Relaxed structures from a DFT study of P on C's site at the C core of the basal 90° Shockley partial in SiC (P63mc)

They can include metastable forms and reference structures, such as a clean host or a free molecule. Learned potentials proposed many of the starting structures, and made any amorphous part.

The defect in the dipole's cell (C447PSi448, charge -1), relaxed in r2SCAN:
896
Lattice="19.5527 -20.1928 -1.5565 17.7566 20.1928 1.5522 0 0 12.3107" pbc="T T T"
Si 8.988 -2.378 -0.166
C 17.573 -17.965 -0.01
Si 19.365 -17.342 -0.003
C 19.453 -15.448 -0.006
Si 15.939 -14.793 -0.009
Si 21.242 -14.824 -0.005
C 15.971 -12.904 -0.01
C 21.283 -12.921 -0.009
Si 14.207 -12.272 -0.011
Si 19.512 -12.287 -0.01
Si 24.854 -12.312 -0.015
C 14.207 -10.4 -0.013
C 19.521 -10.395 -0.012
C 24.866 -10.399 -0.013
Si 12.431 -9.789 -0.014
Si 17.743 -9.763 -0.013
Si 23.085 -9.757 -0.012
Si 28.434 -9.762 -0.015
C 12.415 -7.918 -0.021
C 17.722 -7.872 -0.015
C 23.077 -7.846 -0.012
C 28.442 -7.832 -0.009
Si 8.886 -7.357 -0.027
Si 14.174 -7.279 -0.016
Si 19.491 -7.24 -0.014
Si 24.859 -7.2 -0.01
Si 30.234 -7.207 -0.017
C 8.892 -5.51 -0.05
C 14.136 -5.405 -0.018
C 19.441 -5.352 -0.016
C 24.831 -5.287 -0.006
C 30.258 -5.289 -0.021
Si 10.649 -4.886 -0.02
Si 5.397 -4.821 -0.011
Si 15.881 -4.747 -0.017
Si 21.205 -4.707 -0.016
Si 32.078 -4.69 -0.01
Si 26.619 -4.619 0.029
C 10.662 -3.054 -0.021
C 5.464 -2.939 -0.004
C 15.791 -2.859 -0.018
C 21.097 -2.812 -0.021
C 32.158 -2.784 -0.015
Si 14.008 -2.256 -0.019
Si 3.765 -2.242 0.019
Si 19.278 -2.198 -0.02
Si 24.646 -2.117 0.007
Si 30.372 -2.108 -0.029
C 13.849 -0.367 -0.02
C 19.086 -0.313 -0.024
C 35.991 -0.304 -0.004
C 26.566 -2.685 0.089
C 3.993 -0.344 0.07
Si 5.84 0.256 0.121
Si 27.172 0.538 0.368
Si 9.602 0.298 1.012
C 8.057 -3.033 1.385
Si 25.083 0.534 1.399
C 9.007 2.131 1.403
C 20.224 -17.981 1.54
Si 22.035 -17.365 1.547
C 22.117 -15.467 1.537
C 16.805 -15.431 1.53
Si 23.92 -14.854 1.533
Si 18.584 -14.807 1.531
C 13.327 -12.881 1.528
C 18.623 -12.911 1.529
C 23.953 -12.94 1.527
Si 16.857 -12.279 1.527
Si 22.179 -12.296 1.529
C 11.551 -10.409 1.528
C 16.861 -10.397 1.526
C 22.192 -10.395 1.527
C 27.541 -10.41 1.524
Si 9.774 -9.807 1.528
Si 15.085 -9.773 1.526
Si 20.409 -9.762 1.527
Si 25.762 -9.757 1.526
C 9.767 -7.944 1.519
C 15.065 -7.892 1.523
C 20.393 -7.862 1.526
C 25.763 -7.833 1.528
Si 11.534 -7.326 1.525
Si 16.826 -7.254 1.524
Si 22.169 -7.227 1.527
Si 27.549 -7.19 1.534
C 6.248 -5.462 1.527
C 11.517 -5.471 1.522
C 16.779 -5.372 1.522
C 22.122 -5.332 1.526
C 27.557 -5.269 1.545
Si 8.023 -4.889 1.465
Si 13.25 -4.783 1.521
Si 18.532 -4.726 1.523
Si 23.894 -4.677 1.53
Si 29.383 -4.657 1.532
C 13.186 -2.896 1.52
C 18.429 -2.835 1.52
C 23.781 -2.783 1.531
C 29.453 -2.76 1.533
Si 6.338 -2.384 1.536
Si 11.416 -2.309 1.507
Si 16.629 -2.215 1.523
Si 21.945 -2.176 1.525
Si 33.11 -2.174 1.529
C 11.258 -0.417 1.516
C 16.455 -0.329 1.517
C 21.705 -0.294 1.522
C 33.351 -0.281 1.502
Si 14.652 0.288 1.529
Si 19.907 0.327 1.527
Si 35.15 0.336 1.528
Si 29.924 0.395 1.524
C 14.411 2.184 1.52
C 19.734 2.22 1.531
C 24.915 2.386 1.547
Si 10.795 2.783 1.509
Si 16.172 2.825 1.526
Si 21.475 2.864 1.533
Si 31.857 2.895 1.545
C 5.245 4.702 1.544
C 10.702 4.678 1.522
C 16.08 4.718 1.532
C 21.402 4.749 1.541
C 31.921 4.781 1.544
Si 7.058 5.303 1.521
Si 12.483 5.324 1.532
Si 17.846 5.356 1.536
Si 23.151 5.403 1.549
Si 28.428 5.46 1.548
C 7.079 7.228 1.533
C 12.45 7.233 1.536
C 17.803 7.252 1.54
C 23.122 7.281 1.548
C 28.428 7.323 1.543
Si 10.657 7.852 1.536
Si 16.017 7.87 1.539
Si 21.344 7.886 1.544
Si 26.653 7.916 1.55
C 10.659 9.773 1.541
C 16.008 9.765 1.542
C 21.329 9.763 1.544
C 26.645 9.774 1.542
Si 14.23 10.401 1.543
Si 19.557 10.394 1.544
Si 24.868 10.382 1.544
C 24.866 12.247 1.543
C 14.249 12.308 1.547
C 19.568 12.284 1.548
Si 16.037 12.928 1.548
Si 21.343 12.895 1.547
C 2.868 -2.875 1.55
Si 27.661 -2.094 1.606
C 1.308 -0.318 1.553
Si 3.105 0.303 1.57
C 3.339 2.195 1.559
C 30.083 2.289 1.558
Si 5.172 2.803 1.557
Si 26.665 2.992 1.6
C 26.668 4.847 1.573
C 16.088 14.822 1.552
C 21.378 14.774 1.551
Si 17.883 15.447 1.554
C 17.988 17.343 1.561
Si 16.244 17.993 1.556
C 6.57 -0.518 1.712
C 28.155 -0.24 1.737
P 8.253 -0.454 2.474
C 8.879 -5.477 3.034
C 10.61 -2.973 3.034
Si 8.846 -2.528 2.986
Si 24.687 -2.121 3.04
C 13.828 -0.351 3.044
C 24.418 -0.238 2.996
C 30.816 -0.249 3.015
Si 22.562 0.359 3.041
C 11.701 2.138 3.05
Si 7.954 2.692 3.005
C 7.96 4.627 3.036
C 17.569 -17.964 3.07
Si 19.362 -17.341 3.075
C 19.45 -15.448 3.071
Si 15.949 -14.78 3.069
Si 21.241 -14.824 3.072
C 15.977 -12.895 3.068
C 21.282 -12.921 3.068
Si 14.209 -12.273 3.068
Si 19.511 -12.287 3.068
Si 24.857 -12.315 3.062
C 14.207 -10.402 3.066
C 19.521 -10.396 3.066
C 24.868 -10.401 3.065
Si 12.433 -9.789 3.067
Si 17.742 -9.765 3.066
Si 23.086 -9.758 3.066
Si 28.434 -9.762 3.065
C 12.419 -7.922 3.063
C 17.721 -7.873 3.064
C 23.078 -7.847 3.066
C 28.442 -7.832 3.073
Si 8.883 -7.338 3.054
Si 14.174 -7.276 3.061
Si 19.49 -7.241 3.065
Si 24.86 -7.201 3.067
Si 30.234 -7.207 3.075
C 14.137 -5.404 3.058
C 19.439 -5.353 3.064
C 24.834 -5.291 3.066
C 30.26 -5.29 3.084
Si 5.4 -4.823 3.079
Si 10.639 -4.846 3.05
Si 15.879 -4.742 3.061
Si 21.202 -4.709 3.064
Si 32.084 -4.698 3.076
Si 26.622 -4.622 3.074
C 5.472 -2.947 3.087
C 15.789 -2.854 3.059
C 21.089 -2.817 3.063
C 32.178 -2.803 3.081
C 26.574 -2.69 3.076
Si 3.761 -2.251 3.091
Si 14 -2.234 3.065
Si 19.272 -2.2 3.064
Si 30.41 -2.112 3.07
C 3.9 -0.352 3.11
C 19.065 -0.316 3.06
C 35.984 -0.303 3.08
Si 11.973 0.229 3.096
Si 0.486 0.32 3.102
Si 17.265 0.31 3.066
Si 32.558 0.361 3.054
C 6.055 2.13 3.074
C 17.081 2.205 3.066
C 22.361 2.246 3.074
C 32.708 2.256 3.078
C 27.528 2.378 3.146
Si 13.475 2.79 3.066
Si 18.832 2.842 3.068
Si 24.075 2.929 3.097
Si 34.482 2.872 3.08
Si 29.277 3 3.093
C 13.394 4.692 3.069
C 18.748 4.731 3.074
C 24.035 4.8 3.099
C 29.302 4.852 3.083
Si 9.768 5.274 3.065
Si 15.168 5.339 3.074
Si 20.505 5.373 3.079
Si 25.786 5.445 3.107
Si 31.071 5.439 3.083
C 9.76 7.207 3.073
C 15.129 7.243 3.078
C 20.467 7.261 3.081
C 25.772 7.311 3.092
Si 7.981 7.86 3.073
Si 13.338 7.86 3.079
Si 18.686 7.877 3.08
Si 23.996 7.903 3.087
Si 29.312 7.922 3.083
C 13.333 9.768 3.082
C 18.672 9.764 3.082
C 23.984 9.768 3.083
Si 11.554 10.418 3.081
Si 16.898 10.398 3.082
Si 22.211 10.388 3.084
C 11.567 12.343 3.085
C 16.915 12.296 3.086
C 22.214 12.267 3.086
Si 13.364 12.95 3.084
Si 18.696 12.916 3.087
Si 23.988 12.864 3.081
C 18.744 14.805 3.092
C 13.407 14.85 3.087
Si 20.529 15.424 3.093
Si 15.216 15.466 3.09
C 15.319 17.364 3.093
Si 18.893 17.977 3.101
Si 5.668 0.255 3.153
Si 27.876 0.565 3.441
Si 29.967 0.542 4.472
C 20.224 -17.979 4.613
Si 22.035 -17.362 4.62
C 22.117 -15.465 4.61
C 16.803 -15.433 4.608
Si 23.921 -14.854 4.606
Si 18.583 -14.808 4.61
C 13.324 -12.887 4.607
C 18.622 -12.912 4.608
C 23.954 -12.94 4.602
Si 16.857 -12.278 4.607
Si 22.179 -12.296 4.605
C 11.551 -10.408 4.605
C 16.86 -10.396 4.606
C 22.192 -10.395 4.605
C 27.54 -10.411 4.6
Si 9.774 -9.804 4.603
Si 15.084 -9.769 4.604
Si 20.41 -9.761 4.604
Si 25.762 -9.756 4.604
C 9.766 -7.942 4.592
C 15.063 -7.888 4.602
C 20.395 -7.86 4.603
C 25.762 -7.831 4.606
Si 11.529 -7.311 4.597
Si 16.824 -7.252 4.602
Si 22.171 -7.223 4.604
Si 27.544 -7.18 4.612
C 6.246 -5.472 4.61
C 11.508 -5.451 4.591
C 16.775 -5.37 4.602
C 22.129 -5.326 4.603
C 27.535 -5.245 4.624
Si 8.011 -4.883 4.588
Si 13.248 -4.776 4.595
Si 18.528 -4.725 4.602
Si 23.906 -4.67 4.603
Si 29.338 -4.606 4.609
C 8.032 -3.035 4.553
C 2.877 -2.869 4.635
C 13.178 -2.911 4.59
C 18.421 -2.834 4.602
C 23.815 -2.767 4.594
C 29.336 -2.631 4.605
Si 6.356 -2.293 4.622
Si 11.402 -2.259 4.586
Si 16.617 -2.215 4.603
Si 21.956 -2.174 4.595
Si 33.122 -2.175 4.611
C 11.273 -0.465 4.564
C 6.482 -0.398 4.645
C 16.428 -0.33 4.607
C 21.705 -0.294 4.571
C 33.352 -0.282 4.609
Si 8.31 0.272 4.612
Si 14.607 0.281 4.607
Si 19.903 0.327 4.59
Si 35.15 0.337 4.622
Si 25.124 0.386 4.595
C 8.802 2.106 4.573
C 3.362 2.185 4.645
C 14.407 2.182 4.604
C 19.728 2.22 4.606
C 24.962 2.284 4.629
C 30.141 2.392 4.621
Si 10.704 2.657 4.59
Si 5.205 2.772 4.649
Si 16.166 2.821 4.607
Si 21.468 2.864 4.61
Si 31.891 2.938 4.619
C 10.663 4.614 4.602
C 5.257 4.682 4.626
C 16.08 4.714 4.611
C 21.399 4.75 4.617
C 26.666 4.834 4.648
C 31.941 4.81 4.62
Si 7.069 5.285 4.599
Si 12.458 5.291 4.607
Si 17.845 5.355 4.614
Si 23.144 5.416 4.625
Si 28.428 5.449 4.631
C 7.082 7.218 4.607
C 12.439 7.216 4.613
C 17.804 7.251 4.618
C 23.117 7.29 4.625
C 28.428 7.317 4.624
Si 10.655 7.852 4.612
Si 16.017 7.87 4.617
Si 21.341 7.889 4.621
Si 26.653 7.916 4.628
C 10.659 9.772 4.618
C 16.008 9.765 4.62
C 21.327 9.765 4.622
C 26.645 9.774 4.62
Si 14.23 10.404 4.62
Si 19.556 10.395 4.622
Si 24.869 10.384 4.621
C 14.249 12.311 4.623
C 19.567 12.284 4.625
C 24.866 12.253 4.619
Si 16.038 12.929 4.625
Si 21.342 12.895 4.626
C 16.089 14.823 4.629
C 21.379 14.774 4.63
Si 17.885 15.449 4.632
C 17.991 17.347 4.64
Si 16.243 17.994 4.635
Si 27.382 -2.065 4.671
C 1.335 -0.319 4.651
Si 3.155 0.292 4.687
Si 26.671 2.974 4.674
C 26.898 -0.234 4.797
C 8.799 -0.582 6.021
C 17.573 -17.964 6.144
C 19.452 -15.448 6.149
Si 15.939 -14.793 6.146
Si 21.242 -14.824 6.149
C 15.97 -12.903 6.145
C 21.283 -12.921 6.145
Si 14.206 -12.271 6.144
Si 19.512 -12.287 6.145
Si 24.853 -12.31 6.139
C 14.205 -10.399 6.142
C 19.521 -10.395 6.143
C 24.866 -10.398 6.142
Si 12.429 -9.784 6.143
Si 17.743 -9.763 6.143
Si 23.085 -9.756 6.143
Si 28.434 -9.763 6.14
C 12.412 -7.913 6.139
C 17.723 -7.872 6.141
C 23.077 -7.845 6.143
C 28.442 -7.832 6.146
Si 8.886 -7.348 6.132
Si 14.17 -7.273 6.14
Si 19.491 -7.24 6.142
Si 24.859 -7.199 6.145
Si 30.234 -7.207 6.138
C 8.887 -5.503 6.116
C 14.129 -5.4 6.14
C 19.44 -5.351 6.14
C 24.831 -5.287 6.149
C 30.258 -5.289 6.134
Si 10.631 -4.829 6.126
Si 15.872 -4.741 6.139
Si 21.204 -4.706 6.14
Si 32.078 -4.69 6.145
C 10.604 -2.979 6.118
C 15.774 -2.853 6.14
C 21.094 -2.812 6.137
C 32.158 -2.784 6.14
Si 8.862 -2.354 6.079
Si 13.977 -2.239 6.132
Si 19.272 -2.197 6.139
Si 30.372 -2.108 6.127
C 19.072 -0.312 6.14
C 24.24 -0.262 6.098
C 30.637 -0.216 6.079
Si 11.923 0.215 6.101
Si 17.254 0.31 6.147
Si 22.498 0.35 6.121
Si 32.49 0.372 6.126
C 11.687 2.128 6.13
C 17.078 2.204 6.148
C 22.352 2.245 6.144
Si 7.958 2.735 6.147
Si 13.461 2.783 6.137
Si 18.831 2.839 6.148
C 7.959 4.656 6.145
C 13.387 4.686 6.146
Si 9.767 5.277 6.141
Si 15.162 5.334 6.148
C 9.762 7.21 6.15
Si 7.98 7.859 6.149
Si 19.365 -17.341 6.151
Si 5.404 -4.814 6.151
Si 26.619 -4.619 6.184
C 5.482 -2.928 6.16
C 26.566 -2.685 6.244
Si 3.782 -2.237 6.182
Si 24.646 -2.117 6.163
C 13.781 -0.358 6.156
C 4.033 -0.349 6.24
C 35.998 -0.304 6.155
Si 0.486 0.321 6.176
C 6.105 2.13 6.205
C 32.695 2.257 6.157
C 27.518 2.354 6.225
Si 24.07 2.934 6.15
Si 29.269 2.949 6.175
Si 34.478 2.869 6.161
C 18.747 4.728 6.153
C 24.032 4.802 6.157
C 29.295 4.821 6.169
Si 20.505 5.371 6.157
Si 25.785 5.443 6.18
Si 31.064 5.428 6.16
C 15.127 7.239 6.154
C 20.466 7.26 6.16
C 25.772 7.31 6.168
Si 13.336 7.857 6.152
Si 18.685 7.876 6.158
Si 23.996 7.903 6.164
Si 29.312 7.924 6.161
C 13.335 9.765 6.156
C 18.672 9.764 6.16
C 23.984 9.769 6.16
Si 11.556 10.412 6.158
Si 16.898 10.398 6.16
Si 22.21 10.388 6.161
C 11.573 12.331 6.162
C 16.915 12.297 6.164
C 22.213 12.265 6.163
Si 13.367 12.947 6.164
Si 18.696 12.917 6.165
Si 23.987 12.861 6.162
C 13.413 14.847 6.169
C 18.746 14.806 6.17
Si 20.533 15.428 6.174
Si 15.22 15.465 6.169
C 15.326 17.363 6.174
Si 18.901 17.978 6.184
Si 5.959 0.213 6.306
Si 27.172 0.538 6.523
Si 9.324 0.207 7.495
C 8.037 -3.082 7.605
Si 25.084 0.535 7.553
C 8.964 2.117 7.633
C 20.222 -17.979 7.693
Si 22.033 -17.362 7.698
C 22.116 -15.465 7.69
C 16.805 -15.431 7.684
Si 23.918 -14.852 7.683
Si 18.583 -14.807 7.685
C 13.327 -12.881 7.684
C 18.623 -12.911 7.684
C 23.953 -12.938 7.68
Si 16.857 -12.279 7.682
Si 22.179 -12.295 7.683
C 11.55 -10.409 7.682
C 16.86 -10.396 7.681
C 22.191 -10.394 7.682
C 27.54 -10.407 7.679
Si 9.774 -9.805 7.683
Si 15.085 -9.771 7.68
Si 20.409 -9.761 7.682
Si 25.761 -9.755 7.681
C 9.765 -7.943 7.675
C 15.064 -7.89 7.677
C 20.393 -7.862 7.681
C 25.763 -7.832 7.683
Si 11.525 -7.307 7.677
Si 16.825 -7.252 7.679
Si 22.168 -7.226 7.682
Si 27.549 -7.189 7.689
C 6.242 -5.473 7.688
C 11.499 -5.443 7.673
C 16.775 -5.369 7.677
C 22.122 -5.332 7.681
C 27.557 -5.269 7.7
Si 8.017 -4.899 7.651
Si 13.234 -4.77 7.673
Si 18.528 -4.724 7.678
Si 23.894 -4.677 7.685
Si 29.383 -4.657 7.687
C 2.876 -2.875 7.71
C 13.154 -2.884 7.676
C 18.419 -2.832 7.677
C 23.781 -2.783 7.686
C 29.453 -2.759 7.688
Si 6.362 -2.368 7.721
Si 11.369 -2.279 7.657
Si 16.613 -2.213 7.677
Si 21.945 -2.175 7.68
Si 33.111 -2.174 7.684
C 11.137 -0.401 7.707
C 1.328 -0.318 7.715
C 16.407 -0.328 7.691
C 21.705 -0.293 7.676
C 33.351 -0.281 7.657
Si 3.142 0.298 7.733
Si 14.573 0.282 7.697
Si 19.906 0.328 7.681
Si 35.151 0.337 7.682
Si 29.923 0.395 7.679
C 3.346 2.192 7.717
C 14.391 2.18 7.687
C 19.734 2.221 7.685
C 30.082 2.289 7.713
C 24.915 2.386 7.702
Si 5.182 2.785 7.714
Si 10.755 2.752 7.667
Si 16.158 2.819 7.685
Si 21.475 2.865 7.687
Si 31.857 2.895 7.7
C 5.248 4.694 7.701
C 10.693 4.663 7.683
C 16.074 4.713 7.689
C 21.402 4.749 7.696
C 26.668 4.847 7.728
C 31.921 4.781 7.699
Si 7.056 5.313 7.676
Si 12.473 5.313 7.685
Si 17.842 5.354 7.691
Si 23.151 5.403 7.704
Si 28.428 5.46 7.703
C 7.077 7.235 7.687
C 12.447 7.227 7.692
C 17.801 7.25 7.696
C 23.121 7.281 7.703
C 28.428 7.323 7.699
Si 10.657 7.852 7.691
Si 16.015 7.868 7.694
Si 21.344 7.885 7.699
Si 26.653 7.917 7.705
C 10.659 9.772 7.696
C 16.007 9.764 7.698
C 21.328 9.762 7.699
C 26.645 9.777 7.697
Si 14.229 10.4 7.698
Si 19.558 10.394 7.7
Si 24.869 10.384 7.699
C 24.866 12.249 7.698
C 14.249 12.308 7.702
C 19.568 12.285 7.703
Si 16.038 12.928 7.703
Si 21.344 12.897 7.704
C 16.09 14.822 7.708
C 21.382 14.777 7.708
Si 17.886 15.448 7.711
C 17.994 17.343 7.719
Si 16.248 17.993 7.713
Si 27.661 -2.094 7.761
Si 26.665 2.992 7.755
C 28.155 -0.24 7.892
C 6.708 -0.539 7.985
C 8.234 -0.537 8.761
Si 8.79 -2.361 9.106
C 24.42 -0.238 9.15
C 17.568 -17.964 9.224
Si 19.36 -17.34 9.228
C 19.449 -15.447 9.226
Si 15.949 -14.78 9.224
Si 21.239 -14.822 9.226
C 15.977 -12.895 9.223
C 21.281 -12.919 9.223
Si 14.209 -12.273 9.223
Si 19.511 -12.287 9.223
Si 24.854 -12.31 9.217
C 14.207 -10.401 9.221
C 19.52 -10.395 9.221
C 24.867 -10.398 9.22
Si 12.432 -9.788 9.218
Si 17.742 -9.765 9.22
Si 23.085 -9.756 9.221
Si 28.433 -9.761 9.221
C 12.417 -7.919 9.211
C 17.722 -7.873 9.218
C 23.078 -7.846 9.221
C 28.441 -7.831 9.229
Si 8.884 -7.346 9.214
Si 14.173 -7.276 9.212
Si 19.49 -7.241 9.219
Si 24.859 -7.201 9.222
Si 30.234 -7.207 9.23
C 8.878 -5.496 9.202
C 14.133 -5.402 9.207
C 19.439 -5.352 9.218
C 24.834 -5.29 9.221
C 30.26 -5.29 9.239
Si 5.4 -4.824 9.237
Si 10.613 -4.824 9.202
Si 15.874 -4.742 9.214
Si 21.202 -4.708 9.219
Si 32.084 -4.698 9.23
Si 26.623 -4.622 9.229
C 10.566 -2.935 9.205
C 15.776 -2.851 9.215
C 21.088 -2.817 9.217
C 32.177 -2.803 9.235
C 26.575 -2.69 9.232
Si 13.98 -2.243 9.213
Si 19.271 -2.199 9.215
Si 24.688 -2.121 9.195
Si 30.409 -2.112 9.225
C 19.064 -0.315 9.211
C 35.985 -0.302 9.233
C 30.815 -0.249 9.17
Si 17.264 0.311 9.214
Si 22.565 0.36 9.194
Si 32.557 0.361 9.208
C 6.059 2.13 9.246
C 11.675 2.124 9.23
C 17.083 2.206 9.219
C 22.362 2.246 9.228
C 32.707 2.256 9.233
Si 7.939 2.73 9.154
Si 13.463 2.781 9.227
Si 18.833 2.843 9.222
Si 34.482 2.872 9.234
Si 29.278 3 9.248
C 7.95 4.653 9.197
C 13.384 4.683 9.227
C 18.748 4.731 9.229
C 29.302 4.852 9.238
Si 9.761 5.279 9.217
Si 15.162 5.334 9.229
Si 20.505 5.373 9.233
Si 31.071 5.439 9.238
C 9.759 7.211 9.229
C 15.126 7.239 9.233
C 20.466 7.261 9.237
C 25.772 7.311 9.247
Si 7.979 7.864 9.228
Si 13.335 7.859 9.232
Si 18.686 7.877 9.234
Si 23.996 7.903 9.242
Si 29.312 7.921 9.238
C 13.333 9.767 9.237
C 18.672 9.764 9.237
C 23.984 9.768 9.238
Si 11.554 10.418 9.235
Si 16.898 10.398 9.237
Si 22.21 10.387 9.239
C 11.567 12.343 9.24
C 16.916 12.296 9.241
C 22.211 12.263 9.241
Si 13.364 12.95 9.239
Si 18.697 12.916 9.243
Si 23.984 12.861 9.238
C 18.746 14.805 9.248
C 13.407 14.85 9.242
Si 20.532 15.425 9.25
Si 15.217 15.466 9.245
C 15.319 17.364 9.247
C 5.473 -2.95 9.26
Si 3.769 -2.251 9.253
C 3.947 -0.352 9.285
C 13.724 -0.362 9.261
Si 5.744 0.233 9.343
Si 11.846 0.22 9.279
Si 0.486 0.321 9.252
C 27.528 2.377 9.302
Si 24.076 2.929 9.252
C 24.035 4.801 9.254
Si 25.786 5.445 9.261
Si 18.902 17.978 9.258
Si 27.876 0.565 9.597
Si 8.306 0.216 10.49
Si 29.967 0.541 10.628
C 9.769 -7.952 10.749
Si 11.53 -7.319 10.745
C 11.509 -5.457 10.734
Si 8.018 -4.871 10.732
Si 13.252 -4.795 10.749
C 8.047 -3.011 10.696
C 13.193 -2.919 10.749
C 23.816 -2.767 10.749
Si 21.958 -2.174 10.749
C 21.71 -0.294 10.723
Si 19.91 0.328 10.739
C 8.786 2.088 10.682
Si 10.693 2.682 10.742
C 20.22 -17.978 10.767
Si 22.028 -17.357 10.773
C 22.115 -15.462 10.765
C 16.803 -15.433 10.764
Si 18.583 -14.809 10.766
Si 23.917 -14.847 10.76
C 13.324 -12.888 10.762
C 18.623 -12.912 10.763
C 23.952 -12.936 10.757
Si 16.857 -12.279 10.763
Si 22.178 -12.295 10.761
C 11.552 -10.41 10.758
C 16.86 -10.396 10.76
C 22.191 -10.394 10.76
C 27.539 -10.409 10.757
Si 9.776 -9.81 10.758
Si 15.085 -9.771 10.758
Si 20.41 -9.76 10.76
Si 25.761 -9.755 10.759
C 15.063 -7.888 10.754
C 20.395 -7.86 10.758
C 25.761 -7.831 10.762
Si 16.825 -7.253 10.756
Si 22.171 -7.223 10.759
Si 27.544 -7.18 10.768
C 6.252 -5.469 10.767
C 16.776 -5.37 10.753
C 22.129 -5.326 10.758
C 27.535 -5.245 10.779
Si 18.53 -4.726 10.755
Si 23.906 -4.67 10.758
Si 29.338 -4.606 10.764
C 2.869 -2.87 10.788
C 18.422 -2.834 10.754
C 29.336 -2.631 10.76
Si 11.426 -2.369 10.757
Si 6.363 -2.304 10.792
Si 16.622 -2.216 10.752
Si 33.121 -2.175 10.766
Si 27.382 -2.065 10.827
C 1.329 -0.318 10.799
C 16.438 -0.33 10.751
C 33.35 -0.282 10.763
Si 3.141 0.299 10.825
Si 14.631 0.288 10.751
Si 35.147 0.338 10.774
Si 25.124 0.386 10.751
C 3.353 2.191 10.799
C 14.416 2.182 10.755
C 19.732 2.22 10.758
C 24.962 2.284 10.784
C 30.141 2.391 10.777
Si 5.192 2.787 10.794
Si 16.175 2.825 10.759
Si 21.47 2.865 10.764
Si 31.891 2.938 10.774
Si 26.671 2.973 10.829
C 10.657 4.621 10.761
C 5.251 4.693 10.78
C 16.081 4.716 10.765
C 21.4 4.751 10.772
C 26.666 4.834 10.804
C 31.941 4.81 10.775
Si 7.061 5.302 10.752
Si 12.457 5.294 10.763
Si 17.847 5.356 10.768
Si 23.145 5.416 10.78
Si 28.428 5.449 10.787
C 7.079 7.228 10.764
C 12.438 7.217 10.769
C 17.804 7.252 10.773
C 23.118 7.289 10.78
C 28.428 7.316 10.779
Si 10.654 7.854 10.767
Si 16.017 7.869 10.771
Si 21.342 7.889 10.777
Si 26.653 7.915 10.783
C 10.658 9.774 10.773
C 16.008 9.765 10.775
C 21.327 9.764 10.778
C 26.645 9.773 10.775
Si 14.23 10.404 10.774
Si 19.556 10.394 10.777
Si 24.869 10.382 10.777
C 24.866 12.249 10.775
C 14.249 12.311 10.778
C 19.567 12.283 10.781
Si 16.037 12.929 10.78
Si 21.342 12.894 10.781
C 16.089 14.823 10.783
C 21.378 14.773 10.787
Si 17.884 15.449 10.787
C 17.99 17.347 10.793
Si 16.242 17.994 10.788
C 11.071 -0.534 10.926
C 6.561 -0.405 10.902
C 26.898 -0.234 10.952
C 9.548 -0.544 11.605
C 30.637 -0.216 12.234
C 24.241 -0.263 12.254
Si 12.072 0.217 12.308
Si 0.475 0.323 12.325
Si 17.279 0.312 12.29
Si 22.498 0.35 12.276
Si 32.49 0.372 12.281
C 11.707 2.118 12.274
C 17.087 2.206 12.297
C 22.352 2.245 12.3
C 32.695 2.257 12.312
Si 7.951 2.737 12.257
Si 13.487 2.795 12.288
Si 18.837 2.842 12.301
Si 24.07 2.934 12.306
Si 29.269 2.948 12.331
Si 34.478 2.869 12.316
C 7.954 4.655 12.289
C 13.391 4.691 12.3
C 18.75 4.73 12.307
C 24.032 4.802 12.312
C 29.295 4.821 12.324
Si 9.763 5.285 12.297
Si 15.168 5.339 12.303
Si 20.507 5.372 12.311
Si 25.786 5.443 12.335
Si 31.065 5.427 12.316
C 9.76 7.214 12.305
C 15.128 7.242 12.309
C 20.467 7.261 12.315
C 25.772 7.309 12.324
Si 7.979 7.862 12.306
Si 13.338 7.86 12.306
Si 18.686 7.877 12.313
Si 23.996 7.902 12.319
Si 29.313 7.922 12.315
C 13.335 9.766 12.311
C 18.672 9.764 12.315
C 23.984 9.767 12.316
Si 11.556 10.413 12.313
Si 16.898 10.398 12.315
Si 22.211 10.388 12.316
C 11.573 12.332 12.318
C 16.915 12.296 12.319
C 22.214 12.266 12.319
Si 13.367 12.947 12.319
Si 18.695 12.916 12.32
Si 23.99 12.862 12.316
C 13.413 14.847 12.324
C 18.744 14.805 12.325
Si 20.528 15.426 12.327
Si 15.219 15.464 12.324
C 15.325 17.363 12.328
Si 18.895 17.978 12.337
C 6.083 2.147 12.355
C 27.517 2.354 12.38
